Calculated properties

formula  theory  remark  reaction energy with each species adsorbed separately [eV]
reaction Ru(EtCp)* → Ru(cyclo[C(CH2CH2)CHCHCHCH])* + H* on Al/Ru-terminated RuAl(110)  r2SCAN+rVV10//rev-vdW-DF2  this method puts whole depositions too far uphill; the slab's lower magnetic state isn't used  -0.17